DFT results

bare Ru(0001) versus amorphous Ta2O5 with 4.7 OH per nm², initial uptake of (ethylcyclopentadienyl)(pyrrolyl)ruthenium with no inhibitor, precursor at 10 Pa by transition-state theory on r²SCAN+rVV10 (no better than guessing on published processes) (remark: this method missed its lab check on sticking probabilities; first steps on ideal surfaces, not a film's selectivity; one patch of a glass that a learned potential made; the limits are for a further step that takes 1 s or no time; the slab has a lower form; this approach missed its lab check on selectivity; uptake on Ru(0001) may be too high; uptake on Ta2O5 may be too high) => lower bound on log10 of the ratio of uptake rates, Ru(0001) to Ta2O5, at 250 °C 0.0, lower bound on log10 of the ratio of uptake rates, Ru(0001) to Ta2O5, at 350 °C 0.0, upper limit of the log10 uptake-rate ratio Ru(0001)/Ta2O5 at 250 °C 1.0, upper limit of the log10 uptake-rate ratio Ru(0001)/Ta2O5 at 350 °C 1.2